Calculated properties

Crystal & Symmetry & System & Theory & Remark & Result \\
\hline
Ba2AgAuIn & Imm2, #44 & uniaxial [010] strain of +2.4%, laterally clamped & r²SCAN & - & DOS within ~0.2 eV of E_F 0.659 states/eV per atom; E_strained − E_unstrained 2.554 meV/atom; uniaxial normal stress (compression negative) 1.221 GPa \\
Fe3Co4Sn & P4/mmm, #123 & - & LDA (VWN) & - & DOS within ~0.2 eV of E_F 1.031 states/eV per atom; near-E_F spin polarization -62.78 %; maximum site-projected spin moment 2.734 Bohr magnetons \\
ordered TiS1.5Te0.5 & P3m1, #156 & under 4 GPa pressure & LDA (VWN) & - & DOS within ~0.2 eV of E_F 0.356 states/eV per atom \\
W2SeTe3 & Pm & +1.5% biaxial strain in the (001) plane & rev-vdW-DF2 & - & DOS within ~0.2 eV of E_F 0.244 states/eV per atom; E_strained − E_unstrained 5.493 meV/atom; direction-averaged in-plane stress σ_ip (positive for tension) 2.274 GPa \\
Ta3Bi4 & I4/mmm & - & r²SCAN & - & DOS within ~0.2 eV of E_F 0.842 states/eV per atom \\
Sc3Ru2Ga & P4/mmm, #123 & +2% biaxial (001) strain at constant perpendicular cell length & PBEsol & - & DOS within ~0.2 eV of E_F 0.501 states/eV per atom; E_strained − E_unstrained 12.24 meV/atom; direction-averaged in-plane stress σ_ip (positive for tension) 5.477 GPa \\
In2NSb & R3m, #160 & [0001], [11-20] shear strain component = +4.5% & r²SCAN & - & DOS within ~0.2 eV of E_F 0.277 states/eV per atom; mean carrier speed at the Fermi energy 5.072 10⁵ m/s; E_strained − E_unstrained 2.203 meV/atom; stress in shear 0.649 GPa \\
La2FeScSe6 & Fm-3m, #225 & - & r²SCAN & - & DOS within ~0.2 eV of E_F 0.547 states/eV per atom; near-E_F spin polarization -89.93 %; maximum site-projected spin moment 0.985 Bohr magnetons \\
PdCuPSeS & Cmc2_1, #36 & using the PdCuAsSeS cell parameters & BEEF-vdW & - & DOS within ~0.2 eV of E_F 0.401 states/eV per atom \\
CrO & P-62m, #189 & - & r2SCAN+SOC & not the ground state & DOS within ~0.2 eV of E_F 0.554 states/eV per atom; maximum site-projected spin moment 3.646 Bohr magnetons; maximum absolute local orbital moment 0.058 Bohr magnetons \\
TiNb4 & C2/m & -0.8% uniaxial strain along [100] & vdW-DF-cx & - & DOS within ~0.2 eV of E_F 1.483 states/eV per atom \\
rock-salt TaC & Fm-3m, #225 & ε_biax = -3.6% in the (111) plane & AM05 & - & DOS within ~0.2 eV of E_F 0.297 states/eV per atom; mean carrier speed at the Fermi energy 9.821 10⁵ m/s \\
Co2BiSbO6 & R-3, #148 & NM calculation & r²SCAN & - & DOS within ~0.2 eV of E_F 0.598 states/eV per atom; ΔE vs. the FM-initialized calculation 650.8 meV per Co atom \\
Ta8V & I4/mmm & - & r²SCAN & - & DOS within ~0.2 eV of E_F 1.370 states/eV per atom \\
SnPt2S2Se4 & P3m1, #156 & uniaxial [1-100] strain of +2.4%, laterally clamped & rev-vdW-DF2 & - & DOS within ~0.2 eV of E_F 0.149 states/eV per atom; E_strained − E_unstrained 5.328 meV/atom; uniaxial normal stress (compression negative) 3.331 GPa \\
Ba2Au4Zn3Ga & P-4m2, #115 & - & MN12-SX & - & DOS within ~0.2 eV of E_F 0.384 states/eV per atom \\